Relaxed structures from a DFT study of Ge substituting for Al at the Σ5 (310)[001] symmetric tilt grain boundary in θ-CuAl2

They can include metastable forms and reference structures, such as a clean host or a free molecule. Learned potentials proposed many of the starting structures, and made any amorphous part.

A periodic cell (Al111Cu56Ge), relaxed in r2SCAN with the first 28 atoms held:
168
Lattice="9.5995 0 0 -2.3999 9.4891 0 0 0 26.7024" pbc="T T T"
Cu 1.197 1.057 0
Cu 3.603 1.057 0
Cu 5.996 1.057 0
Cu 8.403 1.057 0
Al 0 3.394 0
Al 4.8 3.394 0
Al 2.4 5.23 0
Al 7.2 5.23 0
Al 0 6.384 0
Al 4.8 6.384 0
Al 2.4 8.301 0
Al 7.2 8.301 0
Al 0 8.804 1.514
Al 4.8 8.804 1.514
Al 2.4 2.554 1.641
Al 7.2 2.554 1.641
Cu -1.173 4.744 1.987
Cu 1.174 4.744 1.987
Cu 3.627 4.744 1.987
Cu 5.973 4.744 1.987
Cu -1.173 4.744 24.716
Cu 1.174 4.744 24.716
Cu 3.627 4.744 24.716
Cu 5.973 4.744 24.716
Al 2.4 2.554 25.062
Al 7.2 2.554 25.062
Al 0 8.804 25.188
Al 4.8 8.804 25.188
Al 0 0.729 2.244
Al 4.8 0.727 2.244
Al 2.399 6.947 2.275
Al 7.2 6.948 2.274
Al -0.005 3.113 3.52
Al 4.795 3.112 3.514
Al -0.003 6.302 3.617
Al 4.797 6.301 3.62
Cu -1.2 8.562 3.792
Cu 1.191 8.562 3.792
Cu 3.601 8.562 3.79
Cu 5.992 8.562 3.792
Al 2.395 1.306 4.075
Al 7.2 1.307 4.075
Al 2.397 4.493 4.214
Al 7.198 4.492 4.213
Al 2.383 6.933 5.377
Al 7.186 6.932 5.377
Al -0.006 0.59 5.471
Al 4.792 0.593 5.461
Cu 1.192 2.827 5.737
Cu 3.588 2.826 5.725
Cu 5.994 2.829 5.726
Cu 8.39 2.826 5.738
Al -0.016 5.074 5.997
Al 4.784 5.071 6.001
Al -0.015 8.286 6.057
Al 4.785 8.291 6.054
Al 2.382 1.199 7.305
Al 7.18 1.201 7.306
Al 2.384 4.402 7.345
Al 7.184 4.402 7.348
Cu -1.223 6.647 7.616
Cu 1.173 6.645 7.617
Cu 3.575 6.658 7.604
Cu 5.977 6.654 7.607
Al 4.781 2.543 7.946
Al 2.369 8.886 7.882
Al 7.176 8.889 7.892
Al -0.02 2.542 7.975
Al -0.033 4.976 9.139
Al 4.771 5.001 9.112
Al -0.035 8.159 9.28
Al 4.773 8.167 9.265
Cu 1.177 0.915 9.573
Cu 3.569 0.903 9.566
Cu 5.969 0.903 9.566
Cu 8.361 0.917 9.573
Al 2.377 3.171 9.729
Al 7.158 3.171 9.734
Al 2.371 6.325 9.817
Al 7.17 6.347 9.828
Al -0.033 2.518 11.086
Ge 4.764 2.504 11.144
Al 2.365 8.683 11.087
Al 7.163 8.726 11.107
Cu 1.193 4.714 11.376
Cu 3.539 4.723 11.363
Cu 5.991 4.73 11.364
Cu 8.337 4.718 11.374
Al -0.037 6.912 11.717
Al 4.766 6.927 11.704
Al 2.337 0.639 11.844
Al 7.195 0.65 11.845
Al 4.761 1.185 13.324
Cu 1.166 8.43 13.345
Cu 3.557 8.431 13.342
Al -0.037 1.171 13.366
Al -0.037 4.216 13.36
Al 4.763 4.391 13.382
Al 2.347 6.097 13.352
Al 7.174 6.091 13.36
Cu -1.242 8.411 13.363
Cu 5.967 8.415 13.359
Al 2.385 3.12 13.452
Al 7.141 3.12 13.457
Al 2.37 0.668 14.867
Al 7.158 0.665 14.866
Al -0.033 6.934 15.004
Al 4.756 6.948 15.008
Cu 1.189 4.747 15.343
Cu 8.336 4.744 15.345
Cu 3.533 4.76 15.377
Cu 5.991 4.76 15.379
Al -0.034 2.54 15.637
Al 4.764 2.543 15.592
Al 2.361 8.762 15.592
Al 7.162 8.757 15.606
Al 2.362 6.383 16.884
Al 7.175 6.374 16.892
Al 2.366 3.183 16.978
Al 7.161 3.181 16.978
Cu 1.173 0.923 17.144
Cu 3.564 0.93 17.135
Cu 5.97 0.927 17.131
Cu 8.363 0.924 17.147
Al -0.028 8.182 17.438
Al 4.772 8.185 17.448
Al -0.032 4.99 17.576
Al 4.764 4.994 17.593
Al 4.781 2.549 18.732
Al -0.019 2.552 18.733
Al 2.369 8.897 18.818
Al 7.172 8.893 18.823
Cu -1.223 6.658 19.098
Cu 1.174 6.656 19.095
Cu 3.574 6.665 19.099
Cu 5.973 6.658 19.1
Al 2.379 1.2 19.404
Al 7.176 1.198 19.404
Al 2.383 4.414 19.36
Al 7.184 4.412 19.36
Al -0.018 5.075 20.705
Al 4.779 5.076 20.705
Al -0.014 8.293 20.652
Al 4.786 8.293 20.655
Cu 1.191 2.833 20.97
Cu 3.589 2.829 20.968
Cu 5.991 2.832 20.969
Cu 8.389 2.827 20.968
Al -0.004 0.596 21.241
Al 4.794 0.597 21.239
Al 2.385 6.936 21.33
Al 7.185 6.937 21.331
Al 2.398 4.497 22.487
Al 7.197 4.497 22.487
Al 2.393 1.308 22.625
Al 7.192 1.308 22.626
Cu -1.198 8.563 22.914
Cu 1.193 8.565 22.916
Cu 3.602 8.563 22.914
Cu 5.993 8.566 22.917
Al 0 6.303 23.085
Al 4.8 6.303 23.084
Al -0.003 3.119 23.183
Al 4.796 3.118 23.183
Al 2.398 6.947 24.429
Al 7.199 6.947 24.429
Al 0.002 0.73 24.457
Al 4.803 0.728 24.457

A periodic cell (Al111Cu56Ge), relaxed in r2SCAN with the first 28 atoms held:
168
Lattice="9.5995 0 0 -2.3999 9.4891 0 0 0 26.7024" pbc="T T T"
Cu 1.197 1.057 0
Cu 3.603 1.057 0
Cu 5.996 1.057 0
Cu 8.403 1.057 0
Al 0 3.394 0
Al 4.8 3.394 0
Al 2.4 5.23 0
Al 7.2 5.23 0
Al 0 6.384 0
Al 4.8 6.384 0
Al 2.4 8.301 0
Al 7.2 8.301 0
Al 0 8.804 1.514
Al 4.8 8.804 1.514
Al 2.4 2.554 1.641
Al 7.2 2.554 1.641
Cu -1.173 4.744 1.987
Cu 1.174 4.744 1.987
Cu 3.627 4.744 1.987
Cu 5.973 4.744 1.987
Cu -1.173 4.744 24.716
Cu 1.174 4.744 24.716
Cu 3.627 4.744 24.716
Cu 5.973 4.744 24.716
Al 2.4 2.554 25.062
Al 7.2 2.554 25.062
Al 0 8.804 25.188
Al 4.8 8.804 25.188
Al 0 0.73 2.246
Al 4.801 0.73 2.246
Al 2.399 6.947 2.274
Al 7.199 6.948 2.276
Al -0.004 3.115 3.521
Al 4.795 3.116 3.522
Al -0.002 6.301 3.619
Al 4.796 6.301 3.623
Cu -1.199 8.561 3.79
Cu 1.192 8.562 3.791
Cu 3.601 8.561 3.792
Cu 5.992 8.562 3.792
Al 2.397 1.308 4.081
Al 7.2 1.309 4.079
Al 2.397 4.495 4.218
Al 7.198 4.496 4.217
Al 2.386 6.931 5.383
Al 7.185 6.932 5.382
Al -0.007 0.594 5.466
Al 4.794 0.594 5.463
Cu 1.192 2.831 5.736
Cu 3.59 2.828 5.739
Cu 5.993 2.83 5.737
Cu 8.39 2.829 5.738
Al -0.016 5.073 6.007
Al 4.784 5.073 6.007
Al -0.015 8.283 6.052
Al 4.786 8.278 6.057
Al 2.374 1.197 7.296
Al 7.189 1.195 7.294
Al 2.381 4.401 7.362
Al 7.184 4.405 7.358
Cu 1.174 6.65 7.617
Cu 3.578 6.643 7.626
Cu 5.974 6.643 7.626
Cu -1.224 6.655 7.615
Al 2.377 8.879 7.879
Al 7.173 8.89 7.888
Al 4.781 2.548 7.966
Al -0.016 2.558 7.976
Al -0.03 4.991 9.141
Al 4.769 4.981 9.164
Al -0.035 8.171 9.268
Al 4.775 8.179 9.265
Cu 3.56 0.905 9.547
Cu 5.984 0.91 9.543
Cu 1.173 0.925 9.565
Cu 8.372 0.931 9.562
Al 7.169 3.188 9.75
Al 2.373 3.187 9.753
Al 2.379 6.365 9.839
Al 7.164 6.363 9.839
Al 4.77 2.521 10.986
Al -0.032 2.553 11.108
Al 2.368 8.757 11.101
Al 7.169 8.754 11.104
Cu 8.326 4.745 11.36
Cu 1.206 4.752 11.36
Cu 3.557 4.754 11.43
Cu 5.978 4.753 11.428
Al -0.032 6.962 11.711
Al 4.77 6.959 11.702
Al 2.362 0.714 11.839
Al 7.178 0.695 11.832
Al -0.038 1.175 13.356
Al 4.78 1.167 13.354
Al 2.23 3.125 13.354
Al 7.31 3.109 13.359
Ge 4.771 3.82 13.355
Al -0.035 4.509 13.354
Al 2.362 6.16 13.352
Al 7.167 6.162 13.351
Cu 3.566 8.443 13.354
Cu 5.968 8.44 13.353
Cu -1.235 8.457 13.354
Cu 1.167 8.467 13.353
Al 2.359 0.713 14.866
Al 7.176 0.693 14.876
Al -0.036 6.961 14.996
Al 4.765 6.958 15.003
Cu 8.324 4.748 15.347
Cu 1.204 4.753 15.347
Cu 3.554 4.757 15.277
Cu 5.976 4.757 15.28
Al -0.035 2.555 15.599
Al 2.364 8.759 15.607
Al 7.165 8.758 15.604
Al 4.769 2.526 15.723
Al 2.376 6.365 16.868
Al 7.162 6.363 16.868
Al 2.367 3.189 16.956
Al 7.164 3.189 16.958
Cu 1.169 0.927 17.139
Cu 8.368 0.933 17.146
Cu 3.557 0.907 17.159
Cu 5.98 0.91 17.161
Al -0.032 8.175 17.439
Al 4.777 8.181 17.442
Al 4.768 4.981 17.543
Al -0.032 4.993 17.567
Al 4.781 2.549 18.738
Al -0.018 2.56 18.728
Al 2.373 8.88 18.827
Al 7.168 8.891 18.82
Cu 3.577 6.645 19.08
Cu 5.974 6.644 19.08
Cu -1.225 6.658 19.091
Cu 1.173 6.651 19.09
Al 2.382 4.404 19.345
Al 7.185 4.406 19.346
Al 2.371 1.197 19.41
Al 7.186 1.195 19.412
Al 4.787 8.28 20.648
Al -0.02 5.074 20.699
Al 4.781 5.073 20.698
Al -0.016 8.284 20.652
Cu 1.191 2.833 20.967
Cu 3.588 2.827 20.964
Cu 5.992 2.832 20.966
Cu 8.389 2.829 20.966
Al -0.006 0.595 21.237
Al 4.797 0.595 21.239
Al 2.385 6.931 21.322
Al 7.183 6.932 21.323
Al 2.397 4.496 22.485
Al 7.198 4.496 22.485
Al 2.391 1.306 22.621
Al 7.194 1.308 22.624
Cu -1.198 8.561 22.912
Cu 1.192 8.563 22.914
Cu 3.601 8.561 22.91
Cu 5.992 8.562 22.913
Al 0 6.302 23.083
Al 4.799 6.301 23.079
Al -0.004 3.118 23.182
Al 4.796 3.118 23.18
Al 2.399 6.947 24.429
Al 7.198 6.947 24.428
Al 0.002 0.727 24.456
Al 4.803 0.728 24.456

A slab (Al111Cu56Ge), relaxed in r2SCAN with the first 28 atoms held:
168
Lattice="9.5995 0 0 -2.3999 9.4891 0 0 0 38.23" pbc="T T F"
Cu -1.171 4.779 16.171
Cu 1.175 4.779 16.171
Cu 3.628 4.779 16.171
Cu 5.974 4.779 16.171
Al 2.402 2.585 16.505
Al 7.201 2.585 16.505
Al 0.002 8.845 16.641
Al 4.801 8.845 16.641
Al 0.002 6.408 18.136
Al 4.801 6.408 18.136
Cu 1.198 1.093 18.152
Cu 3.605 1.093 18.152
Cu 5.998 1.093 18.152
Cu 8.405 1.093 18.152
Al 0.002 3.423 18.158
Al 4.801 3.423 18.158
Al 2.402 5.254 18.166
Al 7.201 5.254 18.166
Al 2.402 8.339 18.163
Al 7.201 8.339 18.163
Al 0.002 8.835 19.67
Al 4.801 8.835 19.67
Al 2.402 2.576 19.808
Al 7.201 2.576 19.808
Cu -1.171 4.767 20.154
Cu 1.176 4.767 20.154
Cu 3.628 4.767 20.154
Cu 5.975 4.767 20.154
Al 2.411 0.142 6.517
Al 7.211 0.141 6.517
Al 0.005 6.915 6.589
Al 4.806 6.915 6.589
Cu -1.18 4.747 6.792
Cu 1.2 4.749 6.79
Cu 3.62 4.747 6.792
Cu 6 4.749 6.79
Al 2.412 8.762 7.138
Al 7.212 8.762 7.138
Al 0.01 2.616 7.183
Al 4.81 2.616 7.183
Al 2.408 3.214 8.348
Al 7.208 3.213 8.348
Al 2.412 6.342 8.287
Al 7.211 6.342 8.287
Cu 1.214 0.978 8.628
Cu 3.604 0.978 8.628
Cu 6.013 0.978 8.628
Cu 8.404 0.978 8.628
Al 0.015 5.066 9.021
Al 4.815 5.065 9.022
Al 0.011 8.246 8.975
Al 4.81 8.246 8.976
Al 0.004 2.604 10.166
Al 4.803 2.604 10.166
Al 2.41 8.93 10.276
Al 7.21 8.93 10.276
Cu -1.191 6.697 10.547
Cu 1.216 6.698 10.548
Cu 3.609 6.697 10.547
Cu 6.016 6.698 10.548
Al 2.411 4.451 10.759
Al 7.211 4.451 10.759
Al 2.405 1.224 10.88
Al 7.205 1.224 10.88
Al 0.007 5.127 12.142
Al 4.806 5.127 12.142
Al 0.008 8.323 12.116
Al 4.808 8.323 12.116
Cu 1.205 2.885 12.4
Cu 3.602 2.885 12.404
Cu 6.005 2.884 12.4
Cu 8.401 2.885 12.403
Al 0.004 0.637 12.689
Al 4.803 0.637 12.69
Al 2.411 6.973 12.778
Al 7.211 6.974 12.778
Al 2.399 4.539 13.943
Al 7.199 4.539 13.942
Al 2.402 1.35 14.065
Al 7.202 1.35 14.065
Cu -1.194 8.601 14.37
Cu 1.201 8.6 14.368
Cu 3.606 8.601 14.37
Cu 6 8.599 14.368
Al 0.002 6.338 14.54
Al 4.802 6.338 14.54
Al 0.003 3.155 14.627
Al 4.802 3.155 14.627
Al -0.001 0.77 15.908
Al 4.799 0.77 15.908
Al 2.401 6.984 15.893
Al 7.201 6.984 15.893
Al 0 0.748 20.406
Al 4.801 0.749 20.406
Al 2.401 6.973 20.434
Al 7.2 6.972 20.434
Al 0.003 3.138 21.677
Al 4.804 3.138 21.676
Al 0.001 6.322 21.79
Al 4.801 6.322 21.792
Cu -1.194 8.583 21.951
Cu 1.199 8.582 21.957
Cu 3.605 8.582 21.955
Cu 5.999 8.582 21.957
Al 2.402 1.329 22.246
Al 7.203 1.329 22.244
Al 2.4 4.532 22.379
Al 7.2 4.53 22.378
Al 0.005 0.62 23.629
Al 4.804 0.62 23.631
Al 2.408 6.956 23.565
Al 7.206 6.955 23.562
Cu 1.205 2.865 23.894
Cu 3.602 2.867 23.89
Cu 6.006 2.863 23.893
Cu 8.402 2.866 23.893
Al 0.004 5.109 24.186
Al 4.804 5.108 24.186
Al 0.001 8.301 24.213
Al 4.803 8.298 24.216
Al 2.405 1.222 25.428
Al 7.209 1.22 25.428
Al 2.407 4.428 25.541
Al 7.205 4.425 25.542
Cu -1.193 6.679 25.805
Cu 1.206 6.682 25.805
Cu 3.61 6.677 25.818
Cu 6.006 6.674 25.812
Al 2.41 8.918 26.049
Al 7.205 8.918 26.046
Al 0.006 2.609 26.121
Al 4.805 2.604 26.112
Al 0.007 5.016 27.336
Al 4.81 5.003 27.339
Al 0.01 8.242 27.432
Al 4.811 8.239 27.445
Cu 1.213 0.983 27.662
Cu 3.605 0.986 27.667
Cu 6.013 0.984 27.671
Cu 8.404 0.982 27.662
Al 2.403 3.218 27.95
Al 7.208 3.218 27.951
Al 2.402 6.375 28.038
Al 7.21 6.381 28.039
Al 0.005 2.533 29.236
Al 4.806 2.549 29.211
Al 2.409 8.837 29.183
Al 7.212 8.848 29.189
Cu -1.191 4.764 29.601
Cu 1.201 4.762 29.595
Cu 3.617 4.758 29.603
Cu 5.997 4.763 29.6
Al 0 7.008 29.841
Al 2.397 0.636 29.923
Al 7.22 0.623 29.926
Al 4.809 6.998 29.865
Al 2.384 3.045 31.032
Al 7.23 3.037 31.028
Al 2.391 6.429 30.979
Al 7.218 6.437 30.99
Cu -1.204 8.544 31.422
Cu 1.205 8.519 31.415
Cu 3.603 8.509 31.422
Cu 6.02 8.534 31.426
Al 4.813 1.127 31.6
Al -0.002 1.213 31.629
Ge 4.81 3.697 31.724
Al 0.008 3.909 31.708

A slab (Al111Cu56Ge), relaxed in r2SCAN with the first 28 atoms held:
168
Lattice="9.5995 0 0 -2.3999 9.4891 0 0 0 38.23" pbc="T T F"
Cu -1.171 4.779 16.171
Cu 1.175 4.779 16.171
Cu 3.628 4.779 16.171
Cu 5.974 4.779 16.171
Al 2.402 2.585 16.505
Al 7.201 2.585 16.505
Al 0.002 8.845 16.641
Al 4.801 8.845 16.641
Al 0.002 6.408 18.136
Al 4.801 6.408 18.136
Cu 1.198 1.093 18.152
Cu 3.605 1.093 18.152
Cu 5.998 1.093 18.152
Cu 8.405 1.093 18.152
Al 0.002 3.423 18.158
Al 4.801 3.423 18.158
Al 2.402 5.254 18.166
Al 7.201 5.254 18.166
Al 2.402 8.339 18.163
Al 7.201 8.339 18.163
Al 0.002 8.835 19.67
Al 4.801 8.835 19.67
Al 2.402 2.576 19.808
Al 7.201 2.576 19.808
Cu -1.171 4.767 20.154
Cu 1.176 4.767 20.154
Cu 3.628 4.767 20.154
Cu 5.975 4.767 20.154
Al 2.414 0.139 6.516
Al 7.214 0.141 6.516
Al 0.007 6.914 6.588
Al 4.807 6.915 6.587
Cu -1.178 4.746 6.791
Cu 1.202 4.747 6.788
Cu 3.622 4.746 6.791
Cu 6.002 4.748 6.789
Al 2.415 8.761 7.136
Al 7.214 8.761 7.136
Al 0.012 2.613 7.18
Al 4.812 2.615 7.183
Al 2.409 3.212 8.347
Al 7.21 3.212 8.347
Al 2.413 6.341 8.286
Al 7.213 6.341 8.286
Cu 1.216 0.977 8.626
Cu 3.606 0.976 8.627
Cu 6.015 0.977 8.626
Cu 8.406 0.976 8.628
Al 0.017 5.063 9.021
Al 4.817 5.064 9.021
Al 0.013 8.245 8.974
Al 4.813 8.245 8.974
Al 0.005 2.601 10.166
Al 4.805 2.602 10.166
Al 2.412 8.929 10.275
Al 7.212 8.929 10.275
Cu -1.188 6.696 10.546
Cu 1.218 6.696 10.547
Cu 3.611 6.696 10.546
Cu 6.018 6.697 10.547
Al 2.413 4.449 10.758
Al 7.213 4.45 10.758
Al 2.407 1.223 10.879
Al 7.207 1.224 10.879
Al 0.009 5.127 12.142
Al 4.808 5.126 12.142
Al 0.009 8.322 12.115
Al 4.809 8.322 12.115
Cu 1.206 2.884 12.399
Cu 3.603 2.884 12.404
Cu 6.006 2.884 12.399
Cu 8.403 2.885 12.404
Al 0.005 0.636 12.688
Al 4.804 0.636 12.688
Al 2.412 6.973 12.777
Al 7.212 6.973 12.778
Al 2.399 4.538 13.943
Al 7.199 4.538 13.942
Al 2.403 1.35 14.066
Al 7.203 1.35 14.064
Cu -1.193 8.601 14.368
Cu 1.201 8.599 14.368
Cu 3.607 8.601 14.368
Cu 6.001 8.599 14.368
Al 0.003 6.338 14.54
Al 4.803 6.338 14.54
Al 0.003 3.155 14.628
Al 4.803 3.154 14.628
Al 0 0.77 15.908
Al 4.799 0.769 15.908
Al 2.402 6.984 15.893
Al 7.202 6.984 15.893
Al 0.002 0.747 20.406
Al 4.801 0.747 20.407
Al 2.4 6.972 20.434
Al 7.2 6.971 20.434
Al 0.006 3.138 21.675
Al 4.803 3.139 21.677
Al -0.001 6.319 21.794
Al 4.799 6.319 21.795
Cu -1.195 8.581 21.953
Cu 1.198 8.579 21.957
Cu 3.605 8.579 21.954
Cu 5.997 8.579 21.956
Al 2.402 1.327 22.245
Al 7.2 1.326 22.242
Al 2.4 4.532 22.382
Al 7.201 4.53 22.381
Al 0.003 0.619 23.626
Al 4.803 0.619 23.624
Al 2.406 6.958 23.571
Al 7.206 6.956 23.564
Cu 1.204 2.863 23.897
Cu 3.601 2.865 23.891
Cu 6.004 2.862 23.897
Cu 8.402 2.861 23.888
Al 0.004 5.108 24.183
Al 4.802 5.105 24.19
Al 0.002 8.298 24.215
Al 4.801 8.295 24.218
Al 2.406 1.22 25.429
Al 7.201 1.216 25.431
Al 2.407 4.42 25.545
Al 7.212 4.424 25.534
Cu -1.192 6.676 25.809
Cu 1.208 6.676 25.82
Cu 3.608 6.672 25.821
Cu 6.007 6.67 25.809
Al 2.408 8.919 26.036
Al 7.198 8.915 26.04
Al -0.002 2.607 26.119
Al 4.802 2.604 26.123
Al 0.001 5.011 27.336
Al 4.802 5.004 27.353
Al 0.001 8.238 27.436
Al 4.81 8.226 27.45
Cu 1.202 0.985 27.662
Cu 3.595 0.983 27.658
Cu 6.003 0.972 27.676
Cu 8.4 0.982 27.663
Al 2.418 3.208 27.967
Al 7.193 3.205 27.955
Al 7.198 6.367 28.043
Al 2.416 6.355 28.059
Al -0.001 2.541 29.247
Al 2.372 8.839 29.166
Al 7.164 8.831 29.18
Al 4.804 2.444 29.314
Cu 5.987 4.718 29.595
Cu -1.199 4.761 29.589
Cu 1.192 4.759 29.576
Cu 3.606 4.714 29.653
Al -0.053 6.988 29.847
Al 2.337 0.634 29.906
Al 7.187 0.664 29.917
Al 4.771 6.967 29.869
Al 2.361 6.405 31.024
Al 7.167 6.389 31.032
Al 2.349 3.067 31.125
Al 7.257 3.077 31.1
Cu -1.29 8.542 31.403
Cu 1.127 8.488 31.397
Cu 5.941 8.52 31.411
Cu 3.519 8.579 31.372
Al -0.124 1.221 31.644
Ge 4.405 1.218 31.662
Al 4.826 3.823 31.737
Al 0.006 3.982 31.723

A slab (Al111Cu56Ge), relaxed in r2SCAN with the first 28 atoms held:
168
Lattice="9.5995 0 0 -2.3999 9.4891 0 0 0 38.23" pbc="T T F"
Cu -1.171 4.779 16.171
Cu 1.175 4.779 16.171
Cu 3.628 4.779 16.171
Cu 5.974 4.779 16.171
Al 2.402 2.585 16.505
Al 7.201 2.585 16.505
Al 0.002 8.845 16.641
Al 4.801 8.845 16.641
Al 0.002 6.408 18.136
Al 4.801 6.408 18.136
Cu 1.198 1.093 18.152
Cu 3.605 1.093 18.152
Cu 5.998 1.093 18.152
Cu 8.405 1.093 18.152
Al 0.002 3.423 18.158
Al 4.801 3.423 18.158
Al 2.402 5.254 18.166
Al 7.201 5.254 18.166
Al 2.402 8.339 18.163
Al 7.201 8.339 18.163
Al 0.002 8.835 19.67
Al 4.801 8.835 19.67
Al 2.402 2.576 19.808
Al 7.201 2.576 19.808
Cu -1.171 4.767 20.154
Cu 1.176 4.767 20.154
Cu 3.628 4.767 20.154
Cu 5.975 4.767 20.154
Al 2.413 0.141 6.518
Al 7.213 0.143 6.517
Al 0.011 6.916 6.59
Al 4.812 6.917 6.59
Cu -1.176 4.748 6.792
Cu 1.204 4.749 6.79
Cu 3.624 4.749 6.792
Cu 6.003 4.749 6.79
Al 2.415 8.764 7.14
Al 7.214 8.764 7.14
Al 0.013 2.616 7.183
Al 4.813 2.617 7.184
Al 2.411 3.214 8.348
Al 7.211 3.215 8.348
Al 2.415 6.343 8.287
Al 7.214 6.343 8.287
Cu 1.216 0.979 8.629
Cu 3.606 0.979 8.628
Cu 6.016 0.979 8.629
Cu 8.406 0.979 8.629
Al 0.018 5.066 9.022
Al 4.818 5.065 9.022
Al 0.013 8.248 8.976
Al 4.812 8.248 8.976
Al 0.005 2.604 10.167
Al 4.805 2.604 10.167
Al 2.412 8.931 10.277
Al 7.212 8.931 10.277
Cu -1.188 6.698 10.547
Cu 1.218 6.699 10.547
Cu 3.611 6.698 10.547
Cu 6.018 6.698 10.547
Al 2.413 4.451 10.758
Al 7.213 4.451 10.759
Al 2.407 1.225 10.881
Al 7.207 1.225 10.881
Al 0.009 5.127 12.142
Al 4.808 5.127 12.142
Al 0.009 8.324 12.116
Al 4.809 8.323 12.116
Cu 1.206 2.885 12.4
Cu 3.603 2.886 12.404
Cu 6.006 2.885 12.4
Cu 8.403 2.886 12.404
Al 0.005 0.638 12.69
Al 4.804 0.638 12.69
Al 2.412 6.974 12.778
Al 7.212 6.974 12.778
Al 2.4 4.54 13.942
Al 7.199 4.539 13.943
Al 2.404 1.35 14.065
Al 7.203 1.35 14.065
Cu -1.193 8.602 14.37
Cu 1.201 8.6 14.368
Cu 3.607 8.602 14.37
Cu 6.001 8.599 14.369
Al 0.003 6.339 14.539
Al 4.802 6.338 14.538
Al 0.003 3.156 14.628
Al 4.802 3.155 14.627
Al 0 0.771 15.908
Al 4.799 0.771 15.908
Al 2.402 6.983 15.893
Al 7.202 6.983 15.893
Al 0.002 0.746 20.407
Al 4.799 0.745 20.407
Al 2.399 6.972 20.434
Al 7.201 6.972 20.435
Al 0.002 3.137 21.675
Al 4.803 3.136 21.674
Al 0.001 6.318 21.793
Al 4.8 6.319 21.791
Cu -1.194 8.579 21.958
Cu 1.197 8.579 21.962
Cu 3.604 8.578 21.954
Cu 5.999 8.579 21.956
Al 2.401 1.326 22.24
Al 7.201 1.323 22.245
Al 2.4 4.528 22.382
Al 7.199 4.529 22.38
Al 0.001 0.614 23.631
Al 4.805 0.612 23.634
Al 2.404 6.953 23.569
Al 7.207 6.955 23.566
Cu 1.203 2.855 23.891
Cu 3.6 2.855 23.89
Cu 6.001 2.858 23.891
Cu 8.401 2.861 23.888
Al 0.002 5.107 24.181
Al 4.802 5.105 24.181
Al 0.002 8.303 24.227
Al 4.8 8.292 24.213
Al 2.403 1.223 25.447
Al 7.206 1.214 25.421
Al 2.402 4.429 25.515
Al 7.204 4.428 25.521
Cu -1.195 6.674 25.817
Cu 1.203 6.673 25.815
Cu 3.607 6.672 25.814
Cu 6.005 6.674 25.809
Al 0 2.597 26.12
Al 4.805 2.6 26.122
Al 2.399 8.915 26.054
Al 7.213 8.916 26.055
Al 0.008 5.004 27.338
Al 4.804 5.007 27.341
Al 4.809 8.222 27.448
Al 0.007 8.233 27.451
Cu 1.215 0.986 27.699
Cu 3.596 0.985 27.697
Cu 6.014 0.97 27.657
Cu 8.399 0.97 27.658
Al 2.404 3.221 27.919
Al 7.203 3.216 27.923
Al 2.405 6.368 28.039
Al 7.2 6.364 28.047
Al -0.018 2.521 29.234
Al 4.826 2.513 29.237
Al 2.394 8.848 29.191
Al 7.222 8.841 29.188
Cu -1.191 4.744 29.599
Cu 1.202 4.739 29.582
Cu 3.601 4.73 29.586
Cu 6.001 4.736 29.602
Al 7.208 0.61 29.916
Al -0.005 6.99 29.861
Al 4.807 6.954 29.855
Al 2.403 0.79 30.012
Al 2.384 6.438 30.968
Al 7.22 6.4 31.019
Al 7.208 3.039 31.105
Ge 2.406 3.108 31.248
Cu 3.61 8.48 31.412
Cu 6.005 8.47 31.409
Cu -1.206 8.572 31.396
Cu 1.211 8.583 31.395
Al -0.162 1.165 31.623
Al 4.975 1.168 31.631
Al 0.022 3.87 31.681
Al 4.795 3.862 31.678
